{"compound": "BiSbSe2Te", "system": "sheet", "method": "MACE-MPA-0 (machine-learned potential)", "remark": "doubtful: the cell and its end members may not have kept one structure", "alloy formation energy referenced to the corresponding Bi2Se2Te and Sb2Se2Te sheets [meV/atom]": -5.849}